With DFT (PBE), we obtain for the (11-20) surface of CoCuSi4 (R-3m) (3.9 Å film) a surface energy γ of 1.18 J/m2. With DFT (PBE), we obtain for Na (Pm-3n) a DOS near E_F (about ±0.4 eV) of 0.478 states/eV per atom. Calculations on a (110) film of PbSnTe2 (about 10 Å thick ({100} on the underlying cubic axes)) with DFT-LDA yield an E_vac − E_CBM of 4.09 eV. With DFT (PBEsol), we obtain for the (001) surface of orthorhombic PtSi (Pnma) (8.9 Å film) an electron work function of 4.83 eV. In the lab, PtSi (Pnma) shows a work function of 4.97 eV.